Computed values

Calculations on B₂NAs (space group P3m1, no. 156) with PBE yield a ΔE_f of 0.18 eV atom⁻¹.